Calculated properties

1. cubic TiCuBaH6 (F-43m), uniaxial ε_[111] = +1%, ε_⊥ = 0: PBEsol (remark: doubtful: the cells may differ in a second way, such as a distortion that only some of them made, so their differences needn't come from the stated change) total magnetic moment per atom 0.11 μB/atom